With HSE06 hybrid DFT, we obtain for ScAgTe<sub>2</sub> (P-42<sub>1</sub>m, #113) a calculated smallest direct gap of 1.058 eV.